monoclinic CdCa4SrSe6 [C2/m, #12], (010) biaxial strain, ε∥ = -3.6%, ε⊥ = 0 by DFT-HSE06 => theoretical smallest direct gap 3.105 eV